r2SCAN run on α-Si3Ta5 in I4/mcm, dilute-limit Sr incorporation finished: enthalpy of solution of Sr = 3.43 eV, solution energy of Sr at the solubility limit = 4.01 eV, ΔV per Sr atom = 12.7 Å^3
r2SCAN run on AlC2Ta3 MAX phase, dilute-limit Sr incorporation finished: enthalpy of solution of Sr = 3.49 eV, solution energy of Sr at the solubility limit = 4.01 eV, ΔV per Sr atom = 12.7 Å^3